Simulation summary

Crystal, Space group, System, Functional, Remark, Result
β-Si₃N₄, P6₃/m, "gold in an interstitial position, charge 0, spin 1/2, about C3h symmetry, nucleus: N with 3 Si at 1.73 to 1.74 Å, 5.42 Å from the atom with the most spin, mean of 6 alike", HSE06, -, ¹⁴N Fermi contact hyperfine constant 0.87 MHz; ¹⁴N anisotropic hyperfine constant b (A∥ = a + 2b) 0.13 MHz; ¹⁴N NQCC -2.37 MHz; quadrupole asymmetry parameter 0.09; integrated spin magnetization in the atom's Voronoi volume 0.003 electrons; integrated p spin density inside the atomic PAW sphere 0.001 electrons
wurtzite AlN, P63mc, "vacancy of Al, charge 0, spin 3/2, about C3v symmetry, nucleus: N with 4 Al at 1.88 to 1.91 Å, 5.04 Å from the atom with the most spin, mean of 3 alike", PBEsol on HSE06 geometries, -, ¹⁴N Fermi contact hyperfine constant 0.70 MHz; ¹⁴N anisotropic hyperfine constant b (A∥ = a + 2b) 0.67 MHz; ¹⁴N NQCC 0.20 MHz; integrated spin magnetization in the atom's Voronoi volume 0.036 electrons
zinc blende BN, -, "boron self-interstitial, charge 0, spin 1/2, about C2v symmetry, nucleus: N with 3 B at 1.28 to 1.43 Å, with the most spin", DD-PBE0 on HSE06 geometries, -, ¹⁴N Fermi contact hyperfine constant 18.7 MHz; ¹⁴N anisotropic hyperfine constant b (A∥ = a + 2b) 28.5 MHz; ¹⁴N NQCC -2.57 MHz; integrated spin magnetization in the atom's Voronoi volume 0.468 electrons
sinoite (Si₂N₂O), -, "silicon–oxygen divacancy, charge -3, spin 1/2, about C1 symmetry, nucleus: N with 3 Si at 1.72 to 1.75 Å, 1.75 Å from the atom with the most spin", r2SCAN on HSE06 geometries, in a test radical the isotropic part was over 25% off the all-electron value, ¹⁴N Fermi contact hyperfine constant 34.1 MHz; ¹⁴N anisotropic hyperfine constant b (A∥ = a + 2b) 3.11 MHz